Crystal	Symmetry	Case	Theory	Largest principal value of the long-wavelength refractive index n_∞	Effective single-oscillator energy [eV]
cubic silver tungstate	-	-	r²SCAN with the gap of HSE06, with independent particles	2.03	8.8
SrCaTi₂O₆	Cmcm, #63	-	r²SCAN with the gap of HSE06, with independent particles	2.25	7.2
ilmenite-type cadmium metastannate	-	-	r²SCAN with the gap of HSE06, with independent particles	1.99	8.6
NaBaY(BO₃)₂	R-3, #148	-	r²SCAN with the gap of HSE06, with independent particles	1.72	11.7
BaAg₂Te₂	Pnma, #62	gap: G0W0	r²SCAN with the gap of G0W0 from r²SCAN, with independent particles	2.99	3.8
tetragonal PbTiO3	P4mm	-	r²SCAN with the gap of HSE06, with independent particles	2.38	7.5
Ca₂ScNbO₆	P2₁/c, #14	-	r²SCAN with the gap of HSE06, with independent particles	2.06	8.7
Ca₄Nb₂O₉	P2₁/c, #14	-	r²SCAN with the gap of HSE06, with independent particles	2.04	8.8